First-principles data

SbPS3 (Pmn21) was studied in r²SCAN+D4 (remark: doubtful: it includes the strain energy of another functional's geometry), where its formation energy referenced to the Pnma phases of Sb2S3 and P2S3 equals 51.06 meV atom⁻¹.